Simulation summary

* β-GaAlO3 (C2/m), +3% uniaxial strain along [010], other dimensions held: MACE-MPA-0+D3(BJ) (machine-learned potential) ΔE vs. the undeformed cell 9.618 meV atom⁻¹, uniaxial stress (+ tensile, − compressive) 9.824 GPa
* orthorhombic Pb₃Zr₂TiO₉ (Amm2), -1% biaxial strain in the (001) plane: SevenNet-l3i5+D3(BJ) (machine-learned potential) ΔE vs. the undeformed cell 2.226 meV atom⁻¹, ⟨σ_∥⟩ (tension positive) -2.544 GPa
* cubic CuCd (Pm3̄m), +1% biaxial strain in the (001) plane: DFT-r2SCAN (remark: doubtful) ΔE vs. the undeformed cell 1.259 meV atom⁻¹
* Nb2WMoSe8 (Imm2), +1% biaxial strain in the (010) plane: PBE+D3(BJ) ΔE vs. the undeformed cell 2.394 meV atom⁻¹, ⟨σ_∥⟩ (tension positive) 1.992 GPa
* tetragonal ScZrRu₃Ni₃ (P4̄m2), +0.8% uniaxial strain along [110]: PET-OMat-S (machine-learned potential) ΔE vs. the undeformed cell 0.491 meV atom⁻¹, uniaxial stress (+ tensile, − compressive) 1.390 GPa
* GdRh3B (Pm-3m), +3% shear strain between [110] and [001]: MACE-MPA-0 (machine-learned potential) ΔE vs. the undeformed cell 2.286 meV atom⁻¹, tangential stress 1.616 GPa
* rhombohedral Sb₂Te₃ (R3̄m), +2% biaxial strain in the (0001) plane, other dimensions held: PBE+D3(BJ) ΔE vs. the undeformed cell 7.524 meV atom⁻¹, ⟨σ_∥⟩ (tension positive) 1.858 GPa
* rhombohedral InGa₄P₄Sb (R3m), -0.5% uniaxial strain along [0001]: DFT-r2SCAN ΔE vs. the undeformed cell 0.271 meV atom⁻¹, uniaxial stress (+ tensile, − compressive) -0.718 GPa
* tetragonal ordered Ta₀.₅Nb₀.₅Ru₃ (P4/mmm), -0.75% biaxial strain in the (100) plane: PET-OMat-S (machine-learned potential) ΔE vs. the undeformed cell 1.684 meV atom⁻¹, ⟨σ_∥⟩ (tension positive) -2.465 GPa
* trigonal B₂NP (P3m1), -1% biaxial strain in the (11-20) plane: DFT (LDA) ΔE vs. the undeformed cell 3.406 meV atom⁻¹, ⟨σ_∥⟩ (tension positive) -6.530 GPa
* trigonal In₆GaAlN₈ (P3m1), +3% biaxial strain in the (0001) plane: MACE-MPA-0 (machine-learned potential) ΔE vs. the undeformed cell 19.76 meV atom⁻¹, ⟨σ_∥⟩ (tension positive) 6.784 GPa
* tetragonal Rb₂PtCl₄ (P4/mmm), +3% uniaxial strain along [110]: MACE-MPA-0+D3(BJ) (machine-learned potential) ΔE vs. the undeformed cell 1.459 meV atom⁻¹, uniaxial stress (+ tensile, − compressive) 0.487 GPa